First-principles data

When orthorhombic PdAu8Sn2 in Immm is calculated with r²SCAN, the average QTAIM charge of Pd is 0.06 e, the average QTAIM charge of Au is -0.22 e and the average QTAIM charge of Sn is 0.86 e.
When rhombohedral Ti2AlN in R-3m is calculated with r²SCAN, the average QTAIM charge of Ti is 1.37 e, the average QTAIM charge of Al is -0.87 e and the average QTAIM charge of N is -1.88 e.